Computed values

[GGA-PBEsol] Ru5Co (space group P-3m1), Ag_Ru defect (site 5 of 5), 2.5% Ag: cell length a = 2.675 Å, lattice constant c = 25.07 Å, ⟨dNN⟩ (dopant site, 12-fold coordination) = 2.690 Å, relative change in mean atomic volume = 0.464 %